Hf1 O2 (No. 29), F–N defect pair (FO–NO), charge -1, spin 1/2, on the O site with 3 Hf at a mean 2.10 Å and the O site with 4 Hf at a mean 2.18 Å, about C1 symmetry, nucleus: Hf with 6 O at 2.07 to 2.42 Å and 1 F at 2.15 Å, with the most spin
functional: DD-PBE0 on HSE06 geometries
remark: hardly checked against measurements for such a metal; this charge is never the stable one; the electron may be partly the host's own; the orbital term is left out, and may be large; the isotropic part lacks core polarization
¹⁷⁷Hf Fermi contact hyperfine interaction: -7.09 MHz
¹⁷⁷Hf anisotropic hyperfine parameter b (A∥ = a + 2b): 6.74 MHz